First-principles data

Formula; Space group; System; Method; Result
AsCo₂LaN; #63; -; r2SCAN; magnetic moment per atom 0.61 μ_B/atom
La5P4S; I4/mmm; (001) surface, 14.9 Å film; PBEsol; density of electronic states g(E) within roughly 0.2 eV on either side of the Fermi level 0.233 states/eV per atom